{"formula": "ordered Si0.5Ge0.5", "sg": "R3m, #160", "case": "+1% biaxial strain in the (0001) plane, other dimensions held", "xc": "PET-MAD-S 1.6 (machine-learned potential)", "min. optical phonon freq. at Γ (imag. as negative) [1/cm]": 100.8}
{"formula": "sodium molybdenum oxide Na2MoO4", "sg": "Fd-3m, #227", "case": "+2% biaxial strain in the (001) plane", "xc": "r2SCAN meta-GGA", "min. optical phonon freq. at Γ (imag. as negative) [1/cm]": 111.0, "average electronic part of the relative permittivity": 2.772, "static refractive index n(0) averaged over directions": 1.665, "birefringence Δn (n_e − n_o)": -0.012, "lab value": "unstrained Na2MoO4 (Fd-3m): refractive index 1.714"}
{"formula": "SnSe", "case": "sheet, +2.25% biaxial strain in its plane", "xc": "GGA-PBE", "min. optical phonon freq. at Γ (imag. as negative) [1/cm]": 48.20}
{"formula": "yttrium scandium indium nitride YScInN3", "sg": "P3m1, #156", "xc": "GGA-PBE", "min. optical phonon freq. at Γ (imag. as negative) [1/cm]": 99.05, "average electronic part of the relative permittivity": 9.355, "static refractive index n(0) averaged over directions": 3.059, "birefringence Δn (n_e − n_o)": -0.057}
{"formula": "Ca2OsGaO6", "sg": "Fm-3m", "xc": "GGA-PBEsol", "remark": "not the ground state", "min. optical phonon freq. at Γ (imag. as negative) [1/cm]": -225.4}
{"formula": "scandium indium nitride Sc2InN3", "sg": "Immm, #71", "case": "+1.2% biaxial strain in the (001) plane", "xc": "PET-OMAD-S (machine-learned potential)", "min. optical phonon freq. at Γ (imag. as negative) [1/cm]": 140.1}
{"formula": "Ba-Ti-Ga compound BaTiGa4", "sg": "P6/mmm, #191", "xc": "PET-OMat-S (machine-learned potential)", "min. optical phonon freq. at Γ (imag. as negative) [1/cm]": -74.24}
{"formula": "cubic perovskite CaZrO3", "xc": "GGA-PBEsol", "min. optical phonon freq. at Γ (imag. as negative) [1/cm]": -177.0, "average electronic part of the relative permittivity": 4.686, "static refractive index n(0) averaged over directions": 2.165, "birefringence Δn (n_e − n_o)": 0.000, "lab value": "CaZrO3 (orthorhombic perovskite, Pnma): refractive index 2.06 (at 589 nm, greatest principal value)"}
{"formula": "ordered Ga0.5Al0.5P", "sg": "P3m1, #156", "case": "on the lattice of GaAlAs2", "xc": "PET-MAD-S 1.6 (machine-learned potential)", "min. optical phonon freq. at Γ (imag. as negative) [1/cm]": 73.80}
{"formula": "Hg5S4Se", "sg": "R3m", "xc": "MACE-MPA-0 (machine-learned potential)", "min. optical phonon freq. at Γ (imag. as negative) [1/cm]": 17.45}
{"formula": "CuAu-type In0.5Ga0.5As", "case": "-1.5% uniaxial strain along [110]", "xc": "AM05", "min. optical phonon freq. at Γ (imag. as negative) [1/cm]": 59.85}
{"formula": "Li2TaSbO6", "sg": "C2/m, #12", "xc": "PBE+U", "min. optical phonon freq. at Γ (imag. as negative) [1/cm]": 18.30}
{"formula": "wurtzite CuCl", "sg": "P63mc", "case": "+1% biaxial strain in the (0001) plane, other dimensions held", "xc": "GGA-PBE", "min. optical phonon freq. at Γ (imag. as negative) [1/cm]": 35.55}
{"formula": "ordered In0.5Ga0.5P0.5As0.5", "sg": "P3m1, #156", "case": "-0.5% biaxial strain in the (11-20) plane", "xc": "PET-OMat-S+D3(BJ) (machine-learned potential)", "min. optical phonon freq. at Γ (imag. as negative) [1/cm]": 44.62}
{"formula": "Al4C2TeSe", "sg": "R3m", "xc": "PET-OMAD-S (machine-learned potential)", "min. optical phonon freq. at Γ (imag. as negative) [1/cm]": 23.57}
{"formula": "ordered Sn0.25Ge0.375Si0.375", "sg": "Cm, #8", "xc": "PET-MAD-S 1.6 (machine-learned potential)", "min. optical phonon freq. at Γ (imag. as negative) [1/cm]": 58.78}
{"formula": "lead aluminum niobium oxide Pb2AlNbO6", "sg": "Amm2, #38", "xc": "MACE-MPA-0 (machine-learned potential)", "min. optical phonon freq. at Γ (imag. as negative) [1/cm]": 38.51}
{"formula": "tin sulfide SnS2", "case": "2D sheet", "xc": "GGA-PBE", "min. optical phonon freq. at Γ (imag. as negative) [1/cm]": 187.4}
{"formula": "ordered Hf0.25Zr0.25Ti0.5O2", "sg": "Cmm2, #35", "case": "-1% uniaxial strain along [100]", "xc": "PET-MAD-S 1.6 (machine-learned potential)", "min. optical phonon freq. at Γ (imag. as negative) [1/cm]": -36.45}
{"formula": "Si5CGe4", "sg": "Imm2, #44", "xc": "GGA-PBEsol", "min. optical phonon freq. at Γ (imag. as negative) [1/cm]": 69.98}
{"formula": "BiTeCl", "sg": "P63mc, #186", "case": "+1% biaxial strain in the (0001) plane", "xc": "PBE+D3(BJ)", "min. optical phonon freq. at Γ (imag. as negative) [1/cm]": 20.70}
{"formula": "1T-PtSe2", "sg": "P-3m1", "case": "+1.2% biaxial strain in the (0001) plane", "xc": "PBE+D3(BJ)", "min. optical phonon freq. at Γ (imag. as negative) [1/cm]": 155.5}
{"formula": "Ta-W-Ti compound TaWTi", "sg": "P3m1, #156", "xc": "PET-OMat-S (machine-learned potential)", "min. optical phonon freq. at Γ (imag. as negative) [1/cm]": 48.95}
{"formula": "indium gallium aluminum antimonide InGaAlSb3", "sg": "Imm2, #44", "case": "+2% biaxial strain in the (100) plane", "xc": "GGA-PBEsol", "min. optical phonon freq. at Γ (imag. as negative) [1/cm]": 43.75}